Calculated properties

CuYP (No. 187) by PET-OMat-S (machine-learned potential) -> bulk modulus B 104 GPa